Calculated properties

Formula & Symmetry & System & Theory & Remark & Substitutional energy [eV] \\
\hline
MgCd2Hg4Te7 & P1 & Al substituting for Hg (site 2 of 4), 1 in 8 & r2SCAN & doubtful & -0.12 \\